## monoclinic PuAcLiO5 in C2/c, monoclinic
r²SCAN results
average volume per atom: 15.5 Å3/atom

## cubic IrKCs2F6 in Fm-3m, cubic
r²SCAN results
average volume per atom: 18.8 Å3/atom